Computed values

H loss from cyclo[CCH$_{2}$CH(O)CHCHCH]* to the surface, giving cyclo[CCHCH(O)CHCHCH]* + H*, on Mo(110) by optB88-vdW//rev-vdW-DF2 (remark: not checked against measurements) => ΔE of reaction with adsorbates at infinite separation -0.23 eV
the aqueous oxidation of the Si-Si bond of SiF-Si across the dimer of a nine-atom cage cut from Si(100) and capped with H (a cluster model of silicon) by peracetic acid, 3 further explicit waters, etchant at 1 mol/L, multistep oxidation by PBE0-D3(BJ)/SMD//B3LYP-D4 (remark: this method missed its lab check) => free energy of activation ΔG$_{act}$ (25 °C, max. rise from reactants or any prior minimum) 66.6 kJ mol⁻¹, log10 of the per-bond transition state theory rate in s⁻¹ at 25 °C in 1 M etchant 1.1
otherwise clean (10$\bar{1}$0)-oriented Al$_{0.25}$Ga$_{0.75}$N surface, reaction H* + H* → H2(g) (recombinative desorption) at two bonded surface atoms (Ga-H and N-H), 1.29 nm² cell by transition-state theory on r2SCAN+rVV10 (remark: this method missed its lab check on barriers; one random arrangement of the alloy) => lg(k/s⁻¹) at 700 °C 1.1, lg(k/s⁻¹) at 900 °C 3.2, lg(k/s⁻¹) at 1100 °C 4.7
a-InGaZnO$_{4}$ obtained at a quenching rate of 270 K ps⁻¹, O atom (bonded to 1 In, 1 Ga and 1 Zn; 3.60 Å from the defect) at an O vacancy (charge 0; the missing O was bonded to 2 In and 1 Zn; nearest metals Zn at 1.7 Å, In at 1.8 Å, In at 2.3 Å, Ga at 3.2 Å and Ga at 3.2 Å) by HSE06 on r2SCAN geometries (remark: such values missed their lab check; a learned potential made the glass) => NQCC C_Q for ¹⁷O 5.37 MHz
a-SiO$_{2}$ with a surface OH coverage of 4.1 per nm², dichlorodimethylsilane adsorbed, 1.45 nm² cell, gas at 10 Pa by transition-state theory on rev-vdW-DF2//r2SCAN+rVV10 (remark: not checked against measurements; one patch of a glass that a learned potential made; the slab has a lower form) => log10 of the equilibrium fractional coverage of the molecular (non-dissociated) precursor state at 250 °C, ignoring its reactions -5.8
HfO$_{2}$ (polar orthorhombic Pca2₁) doped with Gd on 12.5% of the cation sublattice and charge-balanced by vacancies on 3.12% of O sites, stress-free, one quasi-random Hf28Gd4O62 cell, single domain, axis 1 the long one and 3 along the polarization as counted from fluorite by GGA-PBEsol (remark: not checked against measurements) => stiffness coefficient C44 74 GPa, stiffness coefficient C55 54 GPa, stiffness coefficient C66 99 GPa
Rh (Fm$\bar{3}$m), self-supporting film (orientation (110), thickness 0.67 nm), 5 atomic layers, with 9.8 Cl atoms/nm² adsorbed in an ordered layer on the top face, 300 K, current along [1-10] by r2SCAN meta-GGA (remark: not checked against measurements; magnetic here, unlike the bulk, perhaps spuriously; functionals differ widely on its moments; the adsorbed atoms are so close that they probably repel and overlap) => ballistic electrical conductance per unit width with a rigid -0.2 eV shift of the Fermi level 14.7 G₀/nm, ballistic electrical conductance per unit width with a rigid -0.1 eV shift of the Fermi level 15.2 G₀/nm, ballistic electrical conductance per unit width with a rigid +0.1 eV shift of the Fermi level 14.3 G₀/nm, ballistic electrical conductance per unit width with a rigid +0.2 eV shift of the Fermi level 13.4 G₀/nm
monoclinic ZrO$_{2}$, Ir$_{Zr}$ center, in its lowest form at each charge by DD-r2SCAN (remark: the spin is unsure; the supercell may bias an open shell's anisotropy; not checked against measurements) => lowest principal value of the elastic dipole tensor for q = +1, E$_{F}$ = E$_{VBM}$ (positive = expansive) -11.8 eV, middle of the three eigenvalues of the elastic dipole P, charge state q = +1, Fermi level pinned at the VBM, P > 0 for expansion -2.0 eV, P$_{max}$(q = +1, E$_{F}$ = E$_{VBM}$), largest eigenvalue of the elastic dipole tensor (positive = expansion) 5.4 eV